Simulation summary

The band of the O-H stretch of hydrogen-bonded OH bonded to Hf (mixed with the O-H stretch of weakly hydrogen-bonded OH bonded to Si; one mode per cell) at the reacting site after the step O-HfBr3* + H2O → O-HfBr2(OH)* + HBr (earlier: HfBr4 binds at O-H and loses Br as HBr) on Q³ α-cristobalite SiO2(101) surface (4.9 SiOH nm⁻²) (cell covering 1.6 square nanometres) was studied in GGA-PBEsol (remark: such values missed their lab check in r2SCAN+rVV10; the product may have lower forms), where its harmonic frequency equals 3389 1/cm.